DFT results

Formula; Symmetry; Case; Functional; Calculated band gap [eV]
PuB6; #123; -; HISS; 0.00
Ag2ZnSiSeTe3; #8; -; revPBE0; 1.59
AuAlSiO4; #82; -; HSEsol; 2.28
Zn2SSe; #31; -; DFT-r2SCAN; 2.20
SOI2; #11; -; GW (G0W0 from HSE06); 2.39
BaCa3O4; #65; at 1.5 GPa; r2SCAN-L; 2.90
Hg5CrNi2O8; #123; -; DFT-HSE06; 0.00
NbPt4Se8Te2; #156; at 2 GPa; r2SCAN+rVV10; 0.00